Computed values

* AlBN2 (space group Cm), +1% biaxial strain in the (001) plane: PET-OMat-S (machine-learned potential) strain energy 2.714 meV per atom, avg. in-plane stress (+ = tension) 4.848 GPa
* InAl4P3As2 (space group R3m, #160), +1.6% isotropic strain within the (0001) plane: GFN1-xTB (tight binding) strain energy 4.617 meV per atom, avg. in-plane stress (+ = tension) 2.022 GPa
* TiWSn4 (space group Fdd2, #43), +4.5% (001) biaxial strain, out-of-plane dimension fixed: PET-MAD-S 1.6 (machine-learned potential) strain energy 52.42 meV per atom, avg. in-plane stress (+ = tension) 8.209 GPa
* LiLu4AlSe8 (space group F-43m), +2.4% biaxial strain in the (110) plane: PET-MAD-S 1.6 (machine-learned potential) strain energy 8.725 meV per atom, avg. in-plane stress (+ = tension) 2.280 GPa
* SnSi5C6 (space group P3m1, #156), uniaxially strained by +2% along [0001], zero transverse strain: GFN1-xTB (tight binding) strain energy 6.058 meV per atom, uniaxial tensile stress (negative in compression) 8.169 GPa
* γ-TaNO, +0.8% [100] uniaxial strain: MACE-MPA-0 (machine-learned potential) strain energy 0.624 meV per atom, uniaxial tensile stress (negative in compression) 1.780 GPa
* InGaAlSb3 (space group P3m1, #156), shear strain of +2.25% between the [1-100] and [0001] directions: MACE-MPA-0+D3(BJ) (machine-learned potential) strain energy 0.914 meV per atom, shear stress component 0.427 GPa
* Ru3SiGe4 (space group P3m1, #156), -2.25% (0001) biaxial strain, out-of-plane dimension fixed: PET-OMat-S (machine-learned potential) strain energy 13.80 meV per atom, avg. in-plane stress (+ = tension) -5.659 GPa
* CoNiAl (space group P3m1, #156), -2.25% (10-10) biaxial strain, out-of-plane dimension fixed: EAM (force field) strain energy 16.38 meV per atom, avg. in-plane stress (+ = tension) -10.35 GPa
* cubic cadmium(II) sulfide (space group F-43m, #216), shear strain of +1.5% between the [001] and [110] directions: PBE+D3 strain energy 0.457 meV per atom, shear stress component 0.369 GPa
* HfSSe (space group P3m1, #156), +3% (0001) biaxial strain, out-of-plane dimension fixed: rev-vdW-DF2 strain energy 19.47 meV per atom, avg. in-plane stress (+ = tension) 4.144 GPa
* Pb2SnSSe2 (space group Immm, #71), -1.5% [100] uniaxial strain: PET-OMat-S (machine-learned potential) strain energy 0.869 meV per atom, uniaxial tensile stress (negative in compression) -0.650 GPa